DFT results

Mo$_{3}$S$_{4}$Se$_{4}$W (Cm, no. 8) | PBE+D3(BJ) | hole mass (harmonic mean over directions): 0.817 m_e
SiGe5N8 (R-3m) | DFT (PBE) | hole mass (harmonic mean over directions): 0.784 m_e
Ge2CO6 (C222), on the lattice of Si2CO6 | DFT-LDA (remark: doubtful) | hole mass (harmonic mean over directions): 2.151 m_e
Mg$_{3}$SSe$_{5}$Zn$_{3}$ (Cm, no. 8), +1.5% biaxial strain in the (001) plane | r2SCAN meta-GGA | hole mass (harmonic mean over directions): 0.451 m_e | energy relative to the unstrained cell: 3.548 meV/atom | mean in-plane stress, positive in tension: 1.629 GPa
Ge3Si3N8 (Cc), +2% biaxial strain in the (010) plane | DFT (PBE) (remark: doubtful) | hole mass (harmonic mean over directions): 1.610 m_e
BaHfO$_{6}$SnSr (Pmmm, no. 47), +1.6% uniaxial strain along [010] | DFT (PBE) (remark: doubtful) | hole mass (harmonic mean over directions): 1.215 m_e
CaHgSnSe3 (P-6) | DFT-LDA (remark: doubtful: the gap is so narrow that the bands may be inverted) | hole mass (harmonic mean over directions): 0.699 m_e
Bi$_{2}$InSbSe$_{6}$, atomically thin sheet | DFT (PBEsol) | hole mass (harmonic mean over directions): 0.627 m_e